Computed values

Formula; Symmetry; System; Method; Remark; Result
gaseous Sb(OH)(OiPr)2⁻; -; doublet, anion of: hydroxodiisopropoxoantimony; ωB97X-D3(BJ); -; "Hirshfeld partial charge on antimony 0.22 e; Hirshfeld charge of the hydroxo ligand -0.25 e; least positive Hirshfeld charge on one isopropoxo ligand -0.50 e; most positive Hirshfeld charge on one isopropoxo ligand -0.47 e; Hirshfeld spin population on the Sb atom 0.78; Hirshfeld fragment spin population ρ_spin of the hydroxo ligand 0.07"
amorphous InGaZnO_x (In/Ga/Zn molar ratio 3/2/1); -; "In atom (with a share of the trapped electrons; neighbours O at 2.15, 2.25 and 2.32 Å; nearest metal Ga at 2.67 Å; 3.34 Å from the defect) at interstitial H (charge -1; as a hydroxyl; nearest metals Ga at 2.4 Å, Ga at 2.5 Å, In at 2.6 Å, In at 2.9 Å and Ga at 3.3 Å)"; r2SCAN; "such values missed their lab check, which had only other elements; a learned potential made the glass; metals trap two of the electrons, and in HSE06 such forms are almost never as stable as charge +1"; "¹¹⁵In quadrupolar coupling constant C_Q -425 MHz; EFG tensor asymmetry 0.46"
amorphous In-Ga-Zn oxide (In:Ga:Zn = 1:3:2); -; "O atom (neighbours Ga at 1.93 Å (which has 5 O), In at 2.11 Å (5 O), Ga at 2.15 Å (5 O); 2.47 Å from the defect) at an O vacancy with one H 4.2 Å away (charge 0; as H on metal; the missing O was bonded to 2 In and 1 Ga; the metals nearest to the vacant site are Ga at 1.9 Å, Zn at 1.9 Å, Zn at 2.3 Å, In at 3.1 Å and Ga at 3.8 Å)"; HSE06 on r2SCAN geometries; "a learned potential made the glass; this form is never the stable one in HSE06"; "site-projected s spin magnetisation (PAW sphere) 0.003 electrons; p-electron spin moment of the atom within its PAW sphere 0.024 electrons"
unsaturated bond on a Ge atom bonded to three other Ge atoms, close to the interface of HfO2 on Ge(001); -; 0.7 Å into the Ge from interface 2, the lower (001) face of Ge against HfO2, total charge 0, reaction: Ge• + HF → Ge-F + H; RPBE; "one path at one site in one model; the released atom ends up bonded, not free; not checked against measurements"; "relative energy of the initial state (zero: separated neutral dangling bond and HF gas molecule) -0.28 eV; transition-state energy relative to the isolated neutral dangling bond and gas-phase HF -0.28 eV"
borophosphosilicate glass with a 3:2:14 molar ratio of boron to phosphorus to silicon (model composition Si28B6P4O75); -; reaction B-O + CH3OH → B-OCH3 + H-O of one molecule with one B-O bond, min. found across such bonds; PBE0-D3(BJ) on r2SCAN+rVV10 geometries; "barely checked against measurements; the glass is a bond-switching model; probably about 0.2 eV too low, to judge by coupled cluster on molecules"; transition state energy ETS (referenced to the free gas and pristine glass) 0.40 eV
a-Ga-Zn-O (cation ratio Ga:Zn = 2:1); -; "O atom (bonded to 3 Ga; 3.34 Å from the defect) at an O vacancy with one H 4.1 Å away (charge -1; as H on metal; the missing O was bonded to 2 Ga and 1 Zn; the metals nearest to the vacant site are Zn at 1.3 Å, Ga at 1.4 Å, Ga at 2.5 Å, Ga at 3.3 Å and Ga at 3.7 Å)"; r2SCAN; "such values missed their lab check; a learned potential made the glass; metals trap two of the electrons; includes a lasting rearrangement of the glass"; "C_Q(¹⁷O) 5.86 MHz; EFG tensor asymmetry 0.52"
ZrSiO4; I41/amd; substitutional P impurity at the Si site (P_Si), charge -2, spin 1/2, about C1 symmetry, nucleus: Zr with 8 O at 2.10 to 2.34 Å, 3.1 Å from the atom with the most spin; r2SCAN on HSE06 geometries; "this charge is never the stable one; the isotropic part is numerically unsure by about 3 MHz; the isotropic part lacks core polarization; in a test radical the isotropic part was over 25% off the all-electron value"; ⁹¹Zr isotropic hyperfine coupling constant 9.83 MHz
fluorinated α-Al2O3(0001) (15.3 bridging F/nm²); -; "surface Al atom (bonded to 2 F and 3 O; 1.1 Å below the adsorbate-free surface's top heavy atom) beside reacted CH2 (turned into CH2F (with F from the slab, on Al)), areal coverage of 0.73 per square nanometer"; HSE06 ΔSCF on r2SCAN+rVV10 geometries; "its lab check passed, but had no case like this; other products may be lower"; Al 2p3/2 relative binding energy (substrate line set to zero) 0.48 eV